Simulation summary

According to hybrid DFT (HSE06), the hydrogen-hafnium pair (H_i–Hf_Al) in alpha-Al2O3 (q = +1, S = 1/2, approximately C1 symmetry) (remark: this charge is never the stable one) has a summed spin population Σρ(Al) of 0.01 electrons, a summed spin population Σρ(H) of 0.58 electrons, a summed spin population Σρ(Hf) of 0.08 electrons and a summed spin population Σρ(O) of 0.34 electrons.